With RPBE//r2SCAN+rVV10, we obtain for the reaction O-Zr(NMe2)3* + OH → O-Zr(NMe2)2(NMeCH2)* + H2O (hydrogen abstraction by a radical; following O-H* + Zr(NMe2)4 → O-Zr(NMe2)3* + HNMe2; the grafted Zr is bonded to one O and one OH of the surface) on α-cristobalite SiO2(101) with 4.9 Q3 silanols (single Si-OH) per nm² (surface cell area 1.63 nm²) (remark: not checked against measurements; no saddle was found; the starting surface has a lower form) an overall barrier height, largest energy difference between any state and a later, higher one, counting desorption of 0.05 eV.

With rev-vdW-DF2, we obtain for F out-diffusion at the Al/Ru-terminated RuAl(110) surface (F coverage 5.3 atoms/nm² (4 per cell), most weakly bound atom moving from its most stable subsurface site (depth ≤ 2.15 Å) to its most stable surface site, the rest staying adsorbed) (remark: not checked against measurements) an overall ΔE‡ (no ZPE correction) of 0.01 eV, a ZPE-corrected barrier minus uncorrected barrier of -0.02 eV and a kinetic prefactor (300 °C) of 6.2e+12 s⁻¹.

Calculations on the etch step *Ru + *Br → RuBr(g) (the Ru is an adatom, and takes Br from the terrace) on Ru(10-10) with 1.1 Br per nm² on its terrace (0.92 nm² cell) with rev-vdW-DF2//r2SCAN+rVV10 (remark: not checked against measurements; another form of the site takes a further ligand with no barrier; its electronic state is in doubt; r2SCAN+rVV10's magnetism here may be an artefact; the open-shell product is less sure) yield a maximum energy climb along the path through desorption, from any state to a later one of 6.78 eV.

Calculations on the reaction N-H* + HfI4 → N-HfI3* + HI (first ligand exchange) on β-Si3N4(0001) surface with 6.0 NH2/nm² and 6.0 NH/nm² (surface cell area 1.50 nm²) with RPBE//r2SCAN+rVV10 (remark: r2SCAN+rVV10 missed its lab check on barriers; a lower path may exist; the path ends above the lowest product, and the step's own rise may be far lower) yield an overall barrier height, largest energy difference between any state and a later, higher one, counting desorption of 1.04 eV.

Calculations on the etch step (*Ge)3GeH + CF3(g) → (*Ge)3Ge• + CHF3(g) (CF3• taking H) on H-terminated Ge(111) (one H per surface Ge atom) (1.25 nm² supercell) with rev-vdW-DF2//r2SCAN+rVV10 (remark: r2SCAN+rVV10 missed its lab check on barriers; no saddle was found; semilocal DFT tends to lower or remove radicals' barriers; the barrier from the intact adsorbed state is unknown) yield an overall activation barrier including desorption (largest uphill energy difference from any state to a later one) of 0.12 eV.

Calculations on the reaction O-H* + VO(OiPr)3 → O-VO(OiPr)2* + iPrOH (first ligand exchange) on hydroxylated monoclinic HfO2(-111) with 2.3×10¹⁴ cm⁻² terminal and 2.3×10¹⁴ cm⁻² bridging OH groups (surface cell area 1.31 nm²) with rev-vdW-DF2//r2SCAN+rVV10 (remark: r2SCAN+rVV10 missed its lab check on barriers; includes a rearrangement after desorption) yield an overall barrier height, largest energy difference between any state and a later, higher one, counting desorption of 0.39 eV.

Calculations on F migration toward the Si-terminated (011) face of PtSi from below (b shortest, c longest (b < a < c), F layer of 5.1 nm⁻², 4 per cell, least tightly bound atom from its most stable site at depth ≤ 2.37 Å to its most stable site on the surface, with the others still on the surface) with rev-vdW-DF2 (remark: not checked against measurements; the saddle leads to a state with a displaced host atom) yield an overall ΔE‡ (no ZPE correction) of 1.54 eV, a ZPE-corrected barrier minus uncorrected barrier of -0.01 eV and a kinetic prefactor (300 °C) of 4.2e+12 s⁻¹.

Calculations on diffusion of subsurface F toward the stepped Mo(321) surface (most weakly bound atom of a 10.8 atoms/nm² F adlayer (6 per cell), the rest remaining adsorbed, from its most stable site at a depth of 2.15–4.3 Å to its most stable subsurface site within 2.15 Å of the surface) with RPBE on rescaled rev-vdW-DF2 geometries (remark: not checked against measurements) yield an overall ΔE‡ (no ZPE correction) of 0.24 eV.

Calculations on the etch step (*Si)GeH3 + H(g) → *Si• + GeH4(g) (H• breaking the last Ge-Si back bond, from the Ge side; once the site has reacted with 2 H2) on (100)-oriented Si0.5Ge0.5 with a 2×1 surface whose dimer atoms each carry one H (Ge site with starting neighbours H 1.53 Å, H 1.53 Å, H 1.54 Å, Si 2.40 Å, the 2.40 Å bond being cleaved, cell area 1.22 nm²) with HSE06-D3(BJ)//r2SCAN+rVV10 (remark: this method missed its lab check on barriers; no saddle was found; one random arrangement of the alloy; semilocal DFT tends to lower or remove radicals' barriers) yield an overall activation barrier including desorption (largest uphill energy difference from any state to a later one) of 0.37 eV.

With RPBE on rescaled rev-vdW-DF2 geometries, we obtain for outward F diffusion at W(110) (F coverage 10.5 atoms/nm² (6 per cell), most weakly bound atom moving from its most stable subsurface site (depth ≤ 2.15 Å) to its most stable surface site, the rest staying adsorbed) (remark: not checked against measurements; the saddle leads to a state with another adatom moved) an overall ΔE‡ (no ZPE correction) of 0.10 eV.

With r2SCAN+rVV10 on rescaled rev-vdW-DF2 geometries, we obtain for outward diffusion of Cl at the Al-terminated γ-TiAl(110) surface (indices of the four-atom cell, 1.5 Cl atoms/nm², from its most stable site 2.15 to 5 Å deep to that up to 2.15 Å deep) (remark: not checked against measurements; the slab may have a lower magnetic state; metastable, as a structure with a displaced host atom lies lower; the saddle leads to a state with a displaced host atom) an overall ΔE‡ (no ZPE correction) of 1.57 eV.

Calculations on the etch step *Al + *OH + HI(g) → *Al-I + H2O(g) (HI turning OH into H2O) on hydroxylated α-Al2O3(1-102) (4.1 nm⁻² terminal OH, 4.1 nm⁻² bridging OH) (1.22 nm² supercell) with HSE06-D3(BJ)//r2SCAN+rVV10 (remark: not checked against measurements; a better way to the gas may need less; no saddle was found) yield an overall activation barrier including desorption (largest uphill energy difference from any state to a later one) of 1.44 eV.

Calculations on the ligand transfer F* + Ga(NMe2)3 → NMe2* + GaF(NMe2)2, which hands NMe2 to the added Al atom (originally bonded to 5 F) on α-AlF3(01-12) plus one AlF3 unit (surface unit cell of 1.92 nm²) with HSE06-D3(BJ)//r2SCAN+rVV10 (remark: r2SCAN+rVV10 missed its lab check on barriers; a higher saddle may lie on the way; the product has a lower form; the saddle may be that of another motion) yield a maximum energy climb along the path through desorption, from any state to a later one of 2.77 eV.

With r2SCAN+rVV10 on rescaled rev-vdW-DF2 geometries, we obtain for C diffusion into the Sc-terminated ScSi(010) surface (lattice constants c < a < b, 1.7 C atoms/nm², from the most stable on-surface site down to the most stable site within 2.15 Å of the surface) (remark: not checked against measurements; run without spin, though it may be magnetic) an overall ΔE‡ (no ZPE correction) of 0.79 eV.

With r2SCAN+rVV10, we obtain for the etch step *Zr + *OH + HF(g) → *Zr-F + H2O(g) (HF turning OH into H2O; once the site has reacted with 1 HF) on clean monoclinic ZrO2(-111) surface (surface unit cell of 1.33 nm²) (remark: not checked against measurements; a higher saddle may lie on the way; no saddle was found; the barrier from the intact adsorbed state is unknown) a maximum energy climb along the path through desorption, from any state to a later one of 0.77 eV.

With rev-vdW-DF2//r2SCAN+rVV10, we obtain for the etch step *PdF + *F → PdF2(g) (the Pd is an adatom, and takes F from the terrace) on Pd(111) with a terrace F density of 3.8 per nm² (surface unit cell of 1.05 nm²) (remark: not checked against measurements; its electronic state is in doubt; the open-shell product is less sure; the saddle may be that of another motion) a maximum energy climb along the path through desorption, from any state to a later one of 2.94 eV.